DFT results

Formula, Symmetry, Case, Method, Surface energy [J/m²]
Sr2PH(11-20) surface, #156, d_slab = 4.4 Å, DFT (PBEsol), 0.55